{"formula": "PtZnGa", "sg": "P42/mmc", "xc": "r²SCAN", "total magnetic moment per atom [μB/atom]": 0.00}
{"formula": "tetragonal TmBi2O4Cl", "sg": "P4/mmm", "xc": "r2SCAN+rVV10", "remark": "4f moments left out", "total magnetic moment per atom [μB/atom]": 0.00}
{"formula": "cubic MoMn3N", "sg": "Pm-3m", "xc": "r²SCAN", "remark": "the magnetic order is undecided", "total magnetic moment per atom [μB/atom]": 0.00}
{"formula": "rhombohedral NaTcCl6", "sg": "R-3", "xc": "r2SCAN+rVV10", "total magnetic moment per atom [μB/atom]": 0.25}
{"formula": "hexagonal W2Os3Pd3", "sg": "P-6m2", "xc": "r²SCAN", "total magnetic moment per atom [μB/atom]": 0.00}
{"formula": "huebnerite manganese tungstate", "xc": "PBE", "total magnetic moment per atom [μB/atom]": 0.00}
{"formula": "hexagonal RbHgBi", "sg": "P63/mmc", "xc": "r²SCAN", "total magnetic moment per atom [μB/atom]": 0.00}
{"formula": "hexagonal CaCdGe", "sg": "P-62m", "xc": "r²SCAN", "total magnetic moment per atom [μB/atom]": 0.00}
{"formula": "monoclinic La2MnNbO6", "sg": "P21/c", "xc": "r2SCAN+U", "total magnetic moment per atom [μB/atom]": 0.40}
{"formula": "rhombohedral BaMg5Sb4", "sg": "R3m", "xc": "HSEsol", "total magnetic moment per atom [μB/atom]": 0.00}
{"formula": "tetragonal Rh3As2", "sg": "P-4m2", "xc": "PBE", "total magnetic moment per atom [μB/atom]": 0.00}
{"formula": "TlVCl3", "sg": "P63/mmc", "xc": "HSE06", "total magnetic moment per atom [μB/atom]": 0.00}
{"formula": "Cr2Fe3Ge2", "sg": "R3m", "xc": "r²SCAN", "remark": "the magnetic order is undecided", "total magnetic moment per atom [μB/atom]": 1.13}
{"formula": "rhombohedral MnFeCrTcO6", "sg": "R3", "xc": "r2SCAN+U", "total magnetic moment per atom [μB/atom]": 0.00}
{"formula": "hexagonal Li4NbSe2Br3", "sg": "P-6m2", "xc": "HSE06+D3", "total magnetic moment per atom [μB/atom]": 0.00}
{"formula": "orthorhombic ErPdSi", "sg": "Imm2", "xc": "PBE", "remark": "4f moments left out", "total magnetic moment per atom [μB/atom]": 0.00}